Calculated properties

Formula  Symmetry  System  Theory  Remark  Result
SnCd3TeSe3  Fmm2  -  DFT-HSE06  -  DOS within ~0.4 eV of EF 0.111 states/eV per atom
Cu2Al3  P-3m1  -  DFT (LDA)  -  DOS within ~0.4 eV of EF 0.276 states/eV per atom
NiPS  Pca21  S_P^×, calculated in a cell of 24 atoms  optB88-vdW  -  DOS within ~0.4 eV of EF 0.585 states/eV per atom
ordered CaAl1.5Ga2.5  C222  -  HISS  -  DOS within ~0.4 eV of EF 0.217 states/eV per atom
Sc6AsS5  C2/m  -  DFT-PBEsol  -  DOS within ~0.4 eV of EF 0.468 states/eV per atom
Zr4Zn2In5  P2/m  -  DFT-r2SCAN  -  DOS within ~0.4 eV of EF 0.403 states/eV per atom; isotropic shear modulus μ (Hill approximation) 57.81 GPa; VRH-averaged elastic modulus E 144.8 GPa; Hill-averaged Poisson ratio 0.253; polycrystalline longitudinal sound velocity 4.749 km s⁻¹; polycrystalline transverse sound velocity 2.732 km s⁻¹
1T-titanium(IV) telluride  -  Sn_Te, site fraction 1/18  r2SCAN+D3(BJ)  -  DOS within ~0.4 eV of EF 0.522 states/eV per atom
D022 niobium trialuminide  -  Sn_Al (site 1 of 2), site fraction 1/27  SCAN+rVV10  -  DOS within ~0.4 eV of EF 0.160 states/eV per atom
Au2Ag  Pnma  neutral Ag-on-Au antisite (site 2 of 2), 24-atom cell  DFT-PBEsol  -  DOS within ~0.4 eV of EF 0.262 states/eV per atom
Sc2MoSi2  P4/mbm  Lu substituting for Sc, 1 in 12  DFT-r2SCAN  -  DOS within ~0.4 eV of EF 0.571 states/eV per atom
AmO2  Fm-3m  neutral Am vacancy, 24-atom cell  mBEEF  doubtful  DOS within ~0.4 eV of EF 0.672 states/eV per atom; degree of spin polarisation around EF 100 %
SrCuPtGe2  I-4m2  Si_Ge, site fraction 1/10  DFT-PBEsol  -  DOS within ~0.4 eV of EF 0.457 states/eV per atom